Calculated properties

HfZr3Zn2In2 (space group I4mm, No. 107) by HISS => density of states within about 0.4 eV of the Fermi level 0.613 states/eV per atom, energy of mixing from Zr2ZnIn and Hf2ZnIn in the P4/mmm structure -4.441 meV/atom